Calculated properties

- 16-formula-unit anatase TiO2 cell containing 1 Sc_Ti and 1 Cl_O, Pm-symmetry configuration, lowest in energy of those found, stress σ = 0: HSE06 on r2SCAN+rVV10 geometries (remark: not checked against measurements) calculated energy band gap 3.8 eV
- H/Ru(0001) (1 ML, fcc hollow), C atom (in C8H23N2Si; bonded to 3 H and C; 3.9 Å above the adsorbate-free surface's top heavy atom; one of 2 alike) of reacted SiH2(NEt2)2 (turned into C8H23N2Si (with H from the slab, on Ru)), adsorbate coverage of 0.63 per nm²: RPBE ΔSCF on r2SCAN+rVV10 geometries (remark: its lab check passed, but had no case like this; other products may be lower; the hole is probably overscreened in this small cell) C 1s binding energy (referenced to the Fermi level, calibrated to one measured line) 284.94 eV
- single Bi atom adsorbed at a close-packed step of Ta(110): transition-state theory on PBEsol (remark: the same calculation in r2SCAN+rVV10 missed its lab check on barriers) per-path rate constant for adatom hopping on the terrace at 25 °C 6.4e+06 s⁻¹, per-path rate constant for adatom hopping on the terrace at 100 °C 7.3e+07 s⁻¹, per-path rate constant for adatom hopping on the terrace at 250 °C 1.2e+09 s⁻¹, per-path rate constant for adatom hopping on the terrace at 400 °C 5.4e+09 s⁻¹
- α-cristobalite SiO2(101) with 4.9 single silanols per nm², band of the torsion of OH bonded to Hf (one mode per cell) at the reacting site before the step Hf-O-H* + AlMe3 → Hf-O-AlMe2* + CH4 (earlier: HfCl4 binds at O-H and loses Cl as HCl, then H2O replaces the grafted group's Cl with OH, releasing HCl (three times)), 1.6 nm² cell: PBEsol (remark: such values missed their lab check in r2SCAN+rVV10; less sure, as it couples to atoms that were held) wave number (harmonic) 419 cm-1
- antipolar orthorhombic (Pbca) HfO2 with Y on 12.5% of the cation sites and compensating vacancies on 3.12% of the O sites, clamped to the polar phase's (111) plane at 0% biaxial strain, in its own lowest orientation, one quasi-random Hf28Y4O62 cell: PBEsol (remark: not checked against measurements) calculated energy band gap (counting any defect levels) 3.9 eV
- InAl3P4 (P-43m), Ir on In's site, an ordered alloy: DD-RSH-CAM free-to-bound emission linewidth at 300 K (hole capture in charge state -1) 0.29 eV
- hydroxylated m-HfO2(-111) termination (per nm²: 2.3 terminal OH, 2.3 μ-OH, 2.3 H2O), surface O atom (bonded to H and Hf, and to Ga of the adsorbate; level with the adsorbate-free surface's top heavy atom) beside the adsorbed product of the step O-H* + GaMe3 → O-GaMe2* + CH4, adsorbate coverage of 0.76 per nm²: PBEsol ΔSCF on r2SCAN+rVV10 geometries (remark: its lab check passed, but had no case like this; the product may have lower forms) O 1s binding energy (referenced to the vacuum level of the adsorbate-free surface, calibrated to one measured line) 536.42 eV, O 1s binding energy shift relative to the substrate peak 1.53 eV
- m-HfO2(001) on a-SiO2, Hf atom (bonded to 6 O at 1.99 to 2.24 Å; 2.1 Å from the defect's centre; 1.1 Å into the monoclinic HfO2 from the interface) at an O vacancy (charge +2; 0.6 Å into the amorphous SiO2 from the interface) in a stack: PBEsol ΔSCF on HSE06 geometries (remark: atoms' shifts narrowly missed their lab check; one small model of the interface; the frozen core made Hf's shifts 21% too large in test molecules) ΔEB(Hf 4f) relative to the average inside defect-free monoclinic HfO2 1.22 eV, Hf 4f binding energy shift due to initial-state effects, taking as reference the mean line inside the defect-free monoclinic HfO2 layer 1.12 eV, final-state contribution to the Hf 4f core-level shift relative to the average line inside defect-free monoclinic HfO2 0.10 eV
- initially clean Ir(111) after adsorption of 23.6 O atoms per nm², reaction 1/2 O2(g) → O(surface), simulation cell with a 0.76 nm² cross-section parallel to the surface: r2SCAN+rVV10 (remark: this method missed its lab check; a rebuilt layer, which a real surface needn't reach; r2SCAN+rVV10's magnetism here may be an artefact) coverage-averaged reaction energy, 0 → this coverage -1.17 eV, mean reaction energy between 15.7 nm⁻² and this coverage -0.96 eV
- second transition state in the aqueous cleavage of the Si-N bond of Si(CH3)2(NH2)-NHSiH3 (a cluster model of SiCN) by HF2⁻ with NH4⁺, 3 further explicit waters, etchant at 1 mol/L, its parts already together, associative path; at this point: H transfer: B3LYP-D4/C-PCM Si–N distance to the leaving group 1.825 Å, imaginary-mode frequency νi (magnitude) 1026 cm-1
- cubic Cu (No. 225), substitutional Co-Cl pair (both on Cu sites), separated by 4.39 Å, their lattice sites by 4.37 Å, 2 host atoms adjacent to both, 108-site supercell: PBEsol on rescaled r2SCAN geometries (remark: the same calculation in r2SCAN missed its lab check on indium's pairs in Cu and Ag) E_bind (> 0 attractive, < 0 repulsive) 0.048 eV
- Si2Cl6 on Si-terminated TaSi2(10-12) with 6.5 Br atoms per nm² preadsorbed, 1.53 nm² of surface per periodic cell: rev-vdW-DF2 q_ads (Bader) -0.01 e, adsorption-induced work function change -0.07 eV, upper end of the adsorbate's harmonic vibrational spectrum 584 cm-1
- amorphous Zr2Al2O7, reaction Zr-O + NH3 → Zr-NH2 + H-O of one molecule with one Zr-O bond, at one 2.02 Å bond picked as typical, with the attacked Zr bonded to 7 O, and the leaving O to 1 Al and 2 Zr at angles of 106° and 121° to the bond: PBE0-D3(BJ) on r2SCAN+rVV10 geometries (remark: a learned potential made the glass; the attacked bond doesn't fully break) calculated Γ-point band gap of the cell at the transition state 5.94 eV, calculated Γ-point band gap of the product supercell 6.00 eV
- pristine 4H-SiC(11-20) slab after HF adsorption at 3.7 per nm², reaction HF(g) → HF(surface, split or whole), simulation cell with a 1.07 nm² cross-section parallel to the surface: HSE06//r2SCAN+rVV10 (remark: r2SCAN+rVV10 missed its lab check on metals) coverage-averaged reaction energy, 0 → this coverage -3.87 eV, mean reaction energy between 0.9 nm⁻² and this coverage -3.92 eV
- bare zinc-blende ZnS(110), O atom (bonded to H and C, and to Zn of the surface; donating an H bond to S) of intact adsorbed MeOH, adsorbate coverage of 0.82 per nm²: r2SCAN+rVV10 bond length d(O-H) 0.97 Å, bond length d(O-C) 1.44 Å, O(adsorbate)-Zn(surface) bond distance 2.08 Å, donated H-bond length (H···S) 2.48 Å, height relative to the topmost heavy atom of the surface before adsorption 1.3 Å
- one vanadium atom on free-standing monolayer 1H-MoTe2 with oxygen in place of one tellurium of the upper face, at its adsorption site for approach from above, sheet supercell of 63 atoms: r2SCAN+rVV10 HOMO energy referenced to vacuum at the atom-bearing face -4.19 eV, lowest unoccupied level relative to vacuum on the atom side -3.86 eV
- zinc-blende AlAs (No. 216), aluminum–arsenic divacancy (V_{Al}–V_{As}), charge 0, atom: Al with 3 As at 2.39 to 2.41 Å, 3.0 Å from the defect: PBEsol ΔSCF on r2SCAN geometries (remark: such values missed their lab check, which had only other elements; one k-point can split like atoms by about 0.3 eV; less sure, as charge may have moved towards the hole) EB(Al 2p) − EB(Al 2p, perfect crystal) 0.61 eV
- SiH3Cl* → SiH3* + Cl* on Ru/Si-terminated RuSi(110) (CsCl-type) with 7.2 Cl per nm² already adsorbed, 0.97 nm² of surface per periodic cell: harmonic transition-state theory on r2SCAN+rVV10//rev-vdW-DF2 (remark: the same calculation in rev-vdW-DF2 missed its lab check on clean surfaces' barriers; the layer rearranges into a higher form than its reference, and a lower one may exist; the saddle has no imaginary mode on a rigid slab; the surface itself rearranges) log10 of the forward rate constant in s⁻¹ at 200 °C 0.9, log10 of the forward rate constant in s⁻¹ at 300 °C 3.0, log10 of the forward rate constant in s⁻¹ at 400 °C 4.4
- gas-phase dissociation ScH(tBu)2⁻ (rearranged) → Sc(tBu)2 + H⁻: ωB97M-V//ωB97X-D3(BJ) (remark: not checked against measurements) D(0 K) 2.99 eV
- the aqueous cleavage of the In-N bond of InCl2(H2O)-NHIn(OH)2(H2O) (a cluster model of InN) by OH⁻, 3 further explicit waters, etchant at 1 mol/L, hydrolysis: ωB97M-V/SMD//B3LYP-D4 (remark: this method missed its lab check; includes the metal's uptake of water; the metal may hold too few waters; forms with a further bridge, which can be much lower, were left out) Eel(reactant complex) − Eel(separated reactants) -147.1 kJ/mol, Eel(TS) − ΣE_el(isolated reactants) for In–N cleavage -89.8 kJ/mol, electronic energy change from the isolated reactants to the product complex -148.8 kJ/mol
- short-circuited Ir(001)/KNbO3(001)/Ir(001) capacitor with a tetragonal P4mm film, 16 cation planes thick, ending in NbO2 below and KO above, fcc Ir strained to fit the film, abrupt single-domain model, polarized toward the top interface, at the interface that the polarization points toward: r2SCAN+rVV10 (remark: not checked against measurements) N_contacts/A for O(film)–Ir(electrode) 6.3 per nm², closest O(film)···Ir(electrode) contact 2.27 Å, avg. contact length, film O to electrode Ir 2.27 Å, N_contacts/A for K(film)–Ir(electrode) 31.7 per nm², closest K(film)···Ir(electrode) contact 2.77 Å, avg. contact length, film K to electrode Ir 3.57 Å
- bilayer of GaSe-type GaInS2 (S-In-Ga-S from the bottom) on HfSe2 in AbC BaaB stacking, stacking sequence read from the bottom up, capital letters denote anions, lattice-matched by strain: HSE06 on r2SCAN+rVV10 geometries (remark: not checked against measurements) calculated energy band gap 1.2 eV
- gaseous HfCp2, name: bis(cyclopentadienyl)hafnium: G0W0@ωB97X-D3(BJ)//ωB97X-D3(BJ) (remark: not checked against measurements; a ground state's spin is unsure) IE of occupied level 7, numbered from the top with degenerate levels merged 12.6 eV, IE of occupied level 8, numbered from the top with degenerate levels merged 13.0 eV, IE of occupied level 9, numbered from the top with degenerate levels merged 13.6 eV, IE of occupied level 10, numbered from the top with degenerate levels merged 13.7 eV, IE of occupied level 11, numbered from the top with degenerate levels merged 17.4 eV, IE of occupied level 12, numbered from the top with degenerate levels merged 17.9 eV
- MoS2, recoiling Mo atom, 2H polytype, bonded to 6 S, 150-atom cell at 0 K, at r2SCAN+rVV10's lattice, kicked along [-1 0.52 0.48 0.11], 36° from pointing at a bonded neighbour, on a line that passes 0.9 Å from the Mo atom 3.0 Å ahead, one trajectory after a recoil of 32.6 eV: HSE06 on r2SCAN geometries (remark: not checked against measurements; run without spin, though a magnetic state lies lower) total formation energy of the relaxed residual defects 9.37 eV